We ran HISS on Sc3As2S [Immm, No. 71] and found that its calculated band gap is 0.0 eV.
When HfRuI6 [P-31m] (+1.5% biaxial strain in the (0001) plane, other dimensions held) is calculated with r2SCAN+D3(BJ) (remark: without LO-TO splitting), the top zone-centre optical mode is 198 cm⁻¹.